[r2SCAN+rVV10] C4H16I4N2O2Pb (P21/c, No. 14): effective electron mass in the b direction = 0.25 m_e, electron effective mass me* along the c direction = 0.26 m_e, me* (⊥ bc) = 23 m_e
[r2SCAN+rVV10] ordered BaTe0.5S0.5 (Pmmn, No. 59): effective electron mass in the b direction = 0.34 m_e, electron effective mass along a = 0.46 m_e, electron effective mass me* along the c direction = 0.56 m_e